Simulation summary

| Compound | Symmetry | Theory | Result |
|---|---|---|---|
| V2IrC | P6_3/mmc, #194 | DFT-r2SCAN | unscreened intraband plasma energy 4.81 eV; minimum unscreened ħω_p over polarizations 3.93 eV; first (lowest) plasmon energy 12.38 eV; plasmonic quality factor −ε1/ε2 at 633 nm 0.12; total solar absorptance of an opaque surface 34 %; VLT (10 nm film) 11 % |
| Rb5NbS4F2 | Amm2, #38 | r²SCAN+rVV10 | V/N 31 A^3/atom |
| Ca2MgSi2 | C2/m | DFT-r2SCAN | zz component of the Mg electric-field-gradient tensor in its principal axis system -0.54 ×10²¹ V/m²; Mg quadrupolar asymmetry parameter ηQ 0.80; magnitude of the Mg quadrupole coupling constant 2.58 MHz; highest Mg NQR frequency 0.706 MHz |
| V4MoAl | P4/mmm, #123 | DFT-r2SCAN | plasma energy 3.57 eV; rms band velocity at the Fermi level 3.73 ×10⁵ m/s; ρλ 15.5 ×10⁻¹⁶ Ω m²; smallest principal plasma frequency 2.14 eV; maximum plasma frequency 4.10 eV; ρλ product along the best axis 12.1 ×10⁻¹⁶ Ω m² |